Compound  Space group  Method  Remark  Result  measured
KMo2Br7  Cmcm  r²SCAN+rVV10  -  largest site-resolved magnetic moment 1.73 μB; magnetization 0.00 T  -
orthorhombic BaGd2O4  Cmcm, No. 63  PBE  -  largest site-resolved magnetic moment 6.77 μB; magnetization 0.00 T; FM stabilisation energy against the most favourable competing order -6 meV per magnetic atom  -
LuSc3FeCo3  R-3m  r2SCAN  -  largest site-resolved magnetic moment 2.38 μB; magnetization 0.22 T; magnitude of the spin polarization at the Fermi level 41 %; FM stabilisation energy against the most favourable competing order 29 meV per magnetic atom  -
cubic Yb3TlN  Pm-3m, No. 221  r2SCAN  -  largest site-resolved magnetic moment 0.40 μB; magnetization 0.00 T; magnitude of the spin polarization at the Fermi level 0.0 %; FM stabilisation energy against the most favourable competing order -2 meV per magnetic atom  -
cubic HfNi4Ir  F-43m, No. 216  r2SCAN  -  largest site-resolved magnetic moment 0.43 μB; magnetization 0.25 T; magnitude of the spin polarization at the Fermi level 32 %; FM stabilisation energy against the most favourable competing order 20 meV per magnetic atom  -
Cs4EuAl2Te6  C2/m  PBE  -  largest site-resolved magnetic moment 6.89 μB; magnetization 0.13 T; FM stabilisation energy against the most favourable competing order 0.0 meV per magnetic atom  -
hexagonal Ta2CoBe3  P63/mmc, No. 194  r2SCAN  -  largest site-resolved magnetic moment 1.10 μB; magnetization 0.00 T; magnitude of the spin polarization at the Fermi level 0.0 %; FM stabilisation energy against the most favourable competing order -19 meV per magnetic atom  -
Cu3Fe2Te2O12  P1  r2SCAN  -  largest site-resolved magnetic moment 3.85 μB; magnetization 0.00 T  -
trigonal Co2Ni2H  P-3m1, No. 164  r2SCAN  -  largest site-resolved magnetic moment 1.71 μB; magnetization 1.29 T; magnitude of the spin polarization at the Fermi level 69 %; FM stabilisation energy against the most favourable competing order 15.7 meV per magnetic atom  -
orthorhombic Cs4Ni3PtO8  Amm2, No. 38  r2SCAN  the magnetic order is undecided  largest site-resolved magnetic moment 0.64 μB; magnetization 0.00 T; FM stabilisation energy against the most favourable competing order 0.0 meV per magnetic atom  -
orthorhombic NaEuHf2O6  Cmmm, No. 65  r2SCAN  -  largest site-resolved magnetic moment 6.18 μB; magnetization 0.53 T; magnitude of the spin polarization at the Fermi level 87 %; FM stabilisation energy against the most favourable competing order 7 meV per magnetic atom  -
tetragonal MnPdPt2  P4/mmm, No. 123  r²SCAN+rVV10  -  largest site-resolved magnetic moment 4.06 μB; magnetization 0.94 T; magnitude of the spin polarization at the Fermi level 4 %; FM stabilisation energy against the most favourable competing order 27 meV per magnetic atom  -
monoclinic Ni10O11  C2/m, No. 12  r²SCAN+U  -  largest site-resolved magnetic moment 1.75 μB; magnetization 0.00 T; FM stabilisation energy against the most favourable competing order -56.2 meV per magnetic atom  -
cubic cesium trichlorochromate(II)  Pm-3m, No. 221  r2SCAN  -  largest site-resolved magnetic moment 3.58 μB; magnetization 0.36 T; magnitude of the spin polarization at the Fermi level 100 %; FM stabilisation energy against the most favourable competing order 63 meV per magnetic atom  CsCrCl3 (phase not stated): ordered moment = 3.2 μB (for Cr, neutron diffraction)
tetragonal Mn2VO6  P42/mnm, No. 136  r²SCAN+U  -  largest site-resolved magnetic moment 2.72 μB; magnetization 0.95 T; FM stabilisation energy against the most favourable competing order 16 meV per magnetic atom  -
monoclinic Y4Mn5Al3  C2/m, No. 12  r²SCAN+rVV10  the magnetic order is undecided  largest site-resolved magnetic moment 3.84 μB; magnetization 0.00 T; magnitude of the spin polarization at the Fermi level 0.0 %; FM stabilisation energy against the most favourable competing order -102 meV per magnetic atom  -
AgCd2Ti2F14  P21  r²SCAN+U  -  largest site-resolved magnetic moment 0.42 μB; magnetization 0.00 T; FM stabilisation energy against the most favourable competing order -49 meV per magnetic atom  -
monoclinic ZnNi3Al2O8  Cm, No. 8  r²SCAN+U  -  largest site-resolved magnetic moment 1.35 μB; magnetization 0.35 T; magnitude of the spin polarization at the Fermi level 100 %; FM stabilisation energy against the most favourable competing order 4.9 meV per magnetic atom  -
tetragonal Li3Mn2Fe3O8  P-42m, No. 111  r2SCAN  -  largest site-resolved magnetic moment 3.99 μB; magnetization 0.27 T; magnitude of the spin polarization at the Fermi level 55 %; FM stabilisation energy against the most favourable competing order -82.3 meV per magnetic atom  -
monoclinic potassium tetrafluorocuprate(II)  P21/c, No. 14  r²SCAN+rVV10  -  largest site-resolved magnetic moment 0.76 μB; magnetization 0.11 T; FM stabilisation energy against the most favourable competing order 0.0 meV per magnetic atom  -
tetragonal MnPtO4  I41md, No. 109  PBEsol  -  largest site-resolved magnetic moment 2.14 μB; magnetization 0.00 T; magnitude of the spin polarization at the Fermi level 0.0 %; FM stabilisation energy against the most favourable competing order -63 meV per magnetic atom  -
tetragonal Gd2ScSi2  P4/mbm, No. 127  r2SCAN  -  largest site-resolved magnetic moment 7.20 μB; magnetization 0.00 T; magnitude of the spin polarization at the Fermi level 0.0 %; FM stabilisation energy against the most favourable competing order -13 meV per magnetic atom  -
cubic CoNi3H  Pm-3m, No. 221  PBEsol  -  largest site-resolved magnetic moment 1.84 μB; magnetization 0.84 T; magnitude of the spin polarization at the Fermi level 78 %; FM stabilisation energy against the most favourable competing order 42 meV per magnetic atom  -
orthorhombic iron sesquioxide  Pnma, No. 62  PBE  -  largest site-resolved magnetic moment 3.11 μB; magnetization 0.00 T; FM stabilisation energy against the most favourable competing order -658 meV per magnetic atom  Fe2O3 (α, corundum, R-3c): ordered moment = 5 μB (for Fe, approximate, neutron diffraction); Fe2O3 (γ (maghemite)): saturation magnetisation = 0.503 T (0 K)